First-principles data

| Formula | System | Functional | Remark | Projection of the CBM state onto Nb [%] | CBM exchange splitting ΔE_ex (minority − majority) [eV] |
|---|---|---|---|---|---|
| C2/m β-Ga2O3 with 8.33% Nb-for-Ga substitution (3.2×10²¹ dopants per cm³) | periodic array of neutral dopants, site beside 6 O, at the undoped r2SCAN lattice, site symmetry m, no spin-orbit coupling | TASK on r2SCAN geometries | not checked against measurements; dopant states pin the Fermi level, so the carrier count is an estimate | 5.0 | 0.053 |
| rhombohedral InGaZnO4 (R3m) with Nb substituting for 11.1% of the Ga (1.4×10²¹ dopants per cm³) | crystal with Ga and Zn in separate layers, periodic array of neutral dopants, at the undoped r2SCAN lattice, site symmetry m, no spin-orbit coupling | r2SCAN meta-GGA | not checked against measurements; another form is close in energy, and other methods may prefer it | 0.9 | 0.017 |